DFT results

At the r²SCAN level, iron neptunium nitride (FeNp$_{2}$N$_{3}$) in Immm, #71 shows a resistivity times mean free path along worst axis of 28.9 ×10⁻¹⁶ Ω m² and a spin polarisation of current of -25 %.
At the r²SCAN level, yttrium nickel boride (YNi$_{3}$B$_{2}$) in P6/mmm, #191 shows a resistivity times mean free path along worst axis of 9.99 ×10⁻¹⁶ Ω m².
According to r²SCAN, Mg$_{2}$Ag$_{5}$Zn$_{5}$ intermetallic in C2/m, #12 has a resistivity times mean free path along worst axis of 13.4 ×10⁻¹⁶ Ω m².
At the r²SCAN level, Zr$_{2}$Ir$_{3}$Al$_{9}$ intermetallic in Cmcm, #63 shows a resistivity times mean free path along worst axis of 130 ×10⁻¹⁶ Ω m².
At the r²SCAN level, Sr$_{3}$Ni$_{4}$In$_{2}$ intermetallic in C2/m, #12 shows a resistivity times mean free path along worst axis of 41.0 ×10⁻¹⁶ Ω m².
According to r²SCAN, ZnIn$_{4}$Sn intermetallic in P2$_{1}$/c, #14 has a resistivity times mean free path along worst axis of 18.3 ×10⁻¹⁶ Ω m².
According to r²SCAN, Chevrel-phase Mo$_{6}$SrS$_{8}$ has a resistivity times mean free path along worst axis of 95.4 ×10⁻¹⁶ Ω m² and a spin polarisation of current of -17 %.
According to r²SCAN, Ta$_{4}$Ti$_{2}$Ge$_{3}$C$_{3}$ in C2/c, #15 has a resistivity times mean free path along worst axis of 20.3 ×10⁻¹⁶ Ω m².